Simulation summary

## MgLu2SnO6 (R-3)
OFR2 results
formation energy per atom: -2.8 eV/atom

## CuGa3Bi2Te2 (P-4m2)
PET-MAD-S 1.6 (machine-learned potential) results
second-order elastic constant C44: 35.24 GPa
νH: 0.268
polycrystalline longitudinal sound velocity: 3.480 km s⁻¹
aggregate shear-wave velocity VS: 1.958 km s⁻¹
Debye temperature derived from elastic moduli: 209.3 K